Computed values

Crystal & Symmetry & Functional & Heat of formation [eV/atom] & observed \\
\hline
KCaRu2O8 & P-3m1 & DFT (r2SCAN) & -1.45 & - \\
antimony trioxide & C2/m & r2SCAN+rVV10 & -1.38 & Sb2O3 (phase not stated): formation enthalpy -690.2 kJ/mol, or -1.431 eV/atom (298 K) \\
C$_{16}$H$_4$N$_2$S$_2$F$_6$ & P$\bar{1}$ & r2SCAN+rVV10 & -0.33 & - \\
RbCrGeS3 & P21/m & DFT (r2SCAN) & -0.96 & - \\
La$_4$C$_2$Cl$_5$ & Immm & r2SCAN+rVV10 & -2.03 & - \\
ScPt$_2$Sn & Pmmn & DFT (r2SCAN) & -0.95 & - \\
Ni$_4$Co$_2$PdSe$_{12}$ & C2/m & r2SCAN+rVV10 & -0.31 & - \\
Dy$_2$Mn$_3$Cu$_9$P$_7$ & P$\bar{6}$ & DFT (r2SCAN) & -0.58 & - \\
Rb$_2$TlIrO$_4$ & I$\bar{4}$m2 & DFT (r2SCAN) & -1.13 & - \\
C$_{10}$H$_2$Cl$_4$F$_3$NO$_2$ & P$\bar{1}$ & r2SCAN+rVV10 & -0.55 & - \\
LaScAu$_4$In$_2$ & R$\bar{3}$m & DFT (r2SCAN) & -0.73 & - \\
Hf$_4$PdAu & P4/mmm & DFT (r2SCAN) & -0.49 & - \\
Rh$_2$CrGe & P4/mmm & DFT (r2SCAN) & -0.36 & - \\
Zn$_2$(SeO$_4$)(TeO$_3$) & P2$_1$ & DFT (r2SCAN) & -1.19 & - \\
Pt$_5$Ag$_2$Zn & I4/mmm & DFT (r2SCAN) & -0.18 & - \\
KCePo$_2$ & R$\bar{3}$m & r2SCAN+rVV10 & -1.40 & - \\
MgPd$_3$Ga$_2$ & P$\bar{3}$m1 & DFT (r2SCAN) & -0.67 & - \\
GaAmO$_3$ & P6$_3$/mmc & DFT (r2SCAN) & -2.60 & - \\
Cs2OsCl5F & I4mm & r2SCAN+rVV10 & -1.72 & - \\
MnPd$_8$As$_2$ & Cm & DFT (r2SCAN) & -0.35 & - \\
Ir5Ge7 & I4mm & DFT (r2SCAN) & -0.27 & - \\
K2MgBr3F & Immm & r2SCAN+rVV10 & -2.27 & - \\
Sr$_2$NiSi & Amm2 & DFT (r2SCAN) & -0.33 & - \\
KCr$_2$O$_4$ & P2/m & r2SCAN+U & -2.16 & - \\
Cs$_2$Th$_2$Se$_5$ & Cmce & r2SCAN+rVV10 & -1.92 & - \\
Ni$_4$Zn$_5$ & I4/mmm & DFT (r2SCAN) & -0.15 & - \\
YHfPd2 & R-3m & DFT (r2SCAN) & -0.71 & - \\
BaSrGa$_2$Ge$_2$ & P$\bar{3}$m1 & DFT (r2SCAN) & -0.64 & - \\
NiMnFeO4 & Imma & r2SCAN+U & -1.70 & - \\
Li$_6$CaAmO$_6$ & P$\bar{3}$1c & DFT (r2SCAN) & -2.36 & - \\
Y$_2$Ni$_2$Ir$_5$ & R$\bar{3}$m & DFT (r2SCAN) & -0.60 & - \\
Cs$_3$La$_3$ZrSe$_8$ & R$\bar{3}$m & r2SCAN+rVV10 & -1.97 & - \\